Simulation summary

* Ir$_3$MnN (space group Pm$\bar{3}$m, no. 221), cell parameters taken from Ir$_3$CdN: PBE magnetization M 0.97 μB/atom